Simulation summary

Crystal  Space group  Method  Result
Li3FeMoO5 (lithium iron molybdenum oxide)  No. 2  r2SCAN+U  theoretical energy band gap 1.26 eV
YPd$_2$Al$_3$  P6/mmm  r2SCAN  formation energy from the elements -0.90 eV/atom
Sr$_3$B$_2$N$_4$  Pm$\bar{3}$m  r2SCAN  atomic volume 16.5 Å3/atom
ThCoC2  Amm2  r2SCAN  formation energy from the elements -0.33 eV/atom